DFT results

Calculations on BaAgSbSe3(001) (space group P21/m) (9.0-Å-thick slab) with HISS+SOC yield an electron affinity of 3.9 eV.

Calculations on a bismuth atom occupying a tin lattice site (Bi_Sn) in ordered Sn0.2Si0.8 (space group C2/m) (dopant: Bi, 16.7%) with DFT-PBEsol yield a computed gap between filled and empty levels of 0.000 eV.